Calculated properties

Compound  Symmetry  Method  Result
K2ZrSiO5  #129  r2SCAN  heat of formation -2.89 eV atom⁻¹
Rb3Ru4P5  #229  r²SCAN+rVV10  average volume per atom 23.3 Å3/atom
ThNi9Si4  #141  r2SCAN  heat of formation -0.25 eV atom⁻¹
inverse perovskite Ti3InC  -  PBEsol  magnetic moment 0.00 μB/atom
MnO(OH)  #19  r²SCAN+U  magnetic moment 1.00 μB/atom
Eu2HBO5  #1  r2SCAN  theoretical density 6.22 g/cm³; energy relative to competing phases 95 meV atom⁻¹; cohesive energy of the solid 5.66 eV atom⁻¹
La2HfN3F  #129  PBE  theoretical density 7.50 g/cm³; energy relative to competing phases -74 meV atom⁻¹; cohesive energy of the solid 6.55 eV atom⁻¹
NaCr3S3  #176  r²SCAN+rVV10  computed energy band gap 0.99 eV